First-principles data

r2SCAN gives Zr5Si3 on Si(001), with segregated Au a specific interfacial energy of 0.80 J/m².

r2SCAN+rVV10 with HSE06 band edges gives I41/amd Zr9S2(110) on Fddd RuAl2(111) (remark: this method failed a lab check: a barrier's change between two metals on one substrate) a Schottky barrier to the conduction band of 0.84 eV and a Schottky barrier to the valence band of -0.24 eV.

r2SCAN+rVV10 gives Fmmm Rb2P3(011) on P-3m1 SrMg2As2(10-11) a work of separation of 0.43 J/m², a shortest film–substrate distance of 2.55 Å and an interfacial dipole shift of -1.16 eV.

dielectric-dependent PBE0 predicts that amorphous Hf0.7Sn0.3O2 on Si (remark: a learned potential made the glass; this method failed its lab check) has a theoretical band gap of the dielectric of 4.969 eV.

r2SCAN predicts that an a-Y0.9Ga0.1O1.5/1L MoS2 stack (remark: a learned potential made the glass; this method failed its lab check) has a dielectric film density of 4.953 g/cm3 and a high-frequency dielectric constant of the insulator of 3.749.

HSE06 with spin–orbit coupling predicts that Al0.625Ga0.375As/Al0.625Ga0.375As0.875Sb0.125 on GaAs(001) has a conduction band offset of Al0.625Ga0.375As0.875Sb0.125 with respect to Al0.625Ga0.375As of -0.031 eV, a valence band offset of Al0.625Ga0.375As with respect to Al0.625Ga0.375As0.875Sb0.125 of -0.310 eV, a theoretical band gap Eg of Al0.625Ga0.375As of 1.955 eV and a theoretical band gap Eg of Al0.625Ga0.375As0.875Sb0.125 of 1.613 eV.

r2SCAN with hybrid band edges gives amorphous Ca0.8Sc0.2O1.1 on GaN (remark: a learned potential made the glass; this method failed a lab check: barrier for electrons) a conduction band offset of Ca0.8Sc0.2O1.1 with respect to GaN of 1.083 eV.

r2SCAN+rVV10 predicts that a VN(100) contact to 1L HfSe2 has an unrelaxed interfacial cleavage energy of 0.569 J/m², an interface distance d of 3.028 Å, a WF of the contact of 3.801 eV and a vacuum-level shift ΔE_vac upon sheet adsorption of 1.124 eV.